Simulation summary

Within r²SCAN+rVV10, a neutral Sb-on-Ge antisite defect (Sb_Ge) (site 1 of 2) in Ge2Sb4SeTe7 (Pm) (28-site supercell, all Δμ = 0 relative to the elemental phases) is found to have a ΔE_f of 0.33 eV.

A neutral As-on-In antisite defect (As_In) (site 3 of 4) in In8P7As (Pmmm) (periodic cell with 32 atoms) was studied in HSE12s, where its DOS within ~0.4 eV of E_F equals 0.354 states/eV per atom.

Within hybrid DFT (HSE06), Ag2YbSi2(100) (I4/mmm) (thickness t = 8.3 Å) (remark: doubtful: it includes the strain energy of another functional's geometry) is found to have a surface energy of 1.15 J/m2.

The (001) surface of Ta4SiSe8 (F-43m) (15.5 Å film) was studied in DFT (r2SCAN), where its DOS within ~0.2 eV of E_F equals 0.307 states/eV per atom.

Au6Ag5Ge (Immm) was studied in hybrid DFT (HSE06), where its DOS within ~0.4 eV of E_F equals 0.249 states/eV per atom.

Within hybrid DFT (HSE06), Sc7Ge2Te2(010) (Imm2) (thickness t = 6.9 Å) is found to have a work function of 3.89 eV.

Within DFT (PBEsol), Pb3CoGd (Fmm2) is found to have a DOS within ~0.4 eV of E_F of 1.631 states/eV per atom, a spin polarisation in the vicinity of the Fermi level of -65.10 % and a largest local magnetic moment (spin contribution) of 6.915 μ_B.

Au23AgNb8 (I4mm) was studied in HSEsol, where its DOS within ~0.4 eV of E_F equals 0.456 states/eV per atom.

A neutral La-site vacancy (V_La) in CuLaMg4 (P-62m) (54-site supercell, all Δμ = 0 relative to the elemental phases) was studied in hybrid DFT (HSE06) (remark: doubtful: it includes the strain energy of another functional's geometry), where its ΔE_f equals 2.92 eV.

RhSrKH6 (F-43m) was studied in PET-OMat-S (machine-learned potential), where its E_form equals -0.50 eV per atom.

A neutral Ti-site vacancy (V_Ti) in PbTi2Ba3O9 (Amm2) (periodic cell with 30 atoms) was studied in DD-RSH-CAM (remark: doubtful), where its calculated widest band gap in the vicinity of the Fermi level equals 1.500 eV.

Rh2CsAs2(101) (I4/mmm) (thickness t = 7.7 Å) was studied in vdW-DF, where its DOS within ~0.2 eV of E_F equals 0.742 states/eV per atom.

Within DD-r²SCANH, a neutral O-site vacancy (V_O) (site 9 of 10) in In2SiO5 (P-1) (periodic cell with 32 atoms) is found to have a calculated widest band gap in the vicinity of the Fermi level of 4.521 eV and a calculated energy gap between occupied and unoccupied states of 4.521 eV.

Ir2RuW3(101) (P4/mmm) (thickness t = 8.0 Å) was studied in TM, where its DOS within ~0.2 eV of E_F equals 0.934 states/eV per atom.

Within DFT (PBEsol), HgCu2SiSe2Te2 (Aem2) is found to have an onset of the high-absorption region (α ≥ 10/μm) of 1.197 eV, a power reflection coefficient at 589 nm of 35.14 %, a refractive index at a wavelength of 589 nm of 3.123, an imaginary refractive index (589 nm) of 1.503, a refractive index at a wavelength of 193 nm of 1.691 and an imaginary refractive index (193 nm) of 2.179.

Within rVV10, TlAuBr4 (C2/m) is found to have an E_form of -0.65 eV per atom.

Ni5Co5Fe2 (C2/m) was studied in EAM (force field), where its volume equals 11.1 Å3/atom.

Pt5Ta(100) (C2/m) (thickness t = 12.6 Å) was studied in mBEEF (remark: doubtful: it includes the strain energy of another functional's geometry), where its surface energy equals 2.02 J/m2.

Ga7W4Ta2B (C2) was studied in DFT (PBEsol), where its DOS within ~0.4 eV of E_F equals 0.477 states/eV per atom.

A neutral S-site vacancy (V_S) (next to 1 Be and 3 Zn) in Zn3Be2S3Se2 (R3m) (periodic cell with 40 atoms) was studied in DFT (r2SCAN), where its calculated widest band gap in the vicinity of the Fermi level equals 1.385 eV and its calculated energy gap between occupied and unoccupied states equals 1.385 eV.

Within MS-B86bl, AlPdTi(10-10) (P63/mmc) (thickness t = 11.5 Å) is found to have a DOS within ~0.2 eV of E_F of 0.878 states/eV per atom.

Within DFT (PBEsol), CaLaFeSnO6 (Pc) (remark: not the ground state) is found to have a largest local magnetic moment (spin contribution) of 3.885 μ_B.

Sb2Ga2STe4Se (Cm) was studied in r²SCAN+D3(BJ) (remark: doubtful: the cell and its end members may not have kept one structure), where its alloy formation enthalpy from the Cm parent compounds Sb2Ga2SSe5 and Sb2Ga2STe5 equals 6.466 meV atom⁻¹.

A neutral As-site vacancy (V_As) (site 3 of 5) in Al7P2As5 (Cm) (periodic cell with 42 atoms) was studied in DFT (PBEsol) (remark: doubtful: the moment doesn't fit the electron count, so bands are partly filled on this k-mesh), where its total magnetization of the cell equals 0.500 μ_B and its largest local magnetic moment (spin contribution) equals 0.035 μ_B.